Computed values

[MACE-MPA-0 (machine-learned potential)] inverse perovskite Ti3InN, +4.5% uniaxial strain along [001]: E_strained − E_unstrained = 13.08 meV atom⁻¹, uniaxial stress (tension positive) = 6.274 GPa
[DFT-r2SCAN] Mg2AlGa3O8 (R-3m, No. 166), +3% shear strain between [11-20] and [1-100]: E_strained − E_unstrained = 2.911 meV atom⁻¹, shear stress σs = 3.068 GPa
[CHGNet 0.3.0 (machine-learned potential)] Ta2Co3Cu (R-3m), +2.25% shear strain between [0001] and [1-100]: E_strained − E_unstrained = 0.837 meV atom⁻¹, shear stress σs = 0.931 GPa
[r2SCAN+D3(BJ)-ATM] aluminum tetraoxycarbide (Cmc2_1, No. 36), +2% uniaxial strain along [010], other dimensions held: E_strained − E_unstrained = 2.744 meV atom⁻¹, uniaxial stress (tension positive) = 3.552 GPa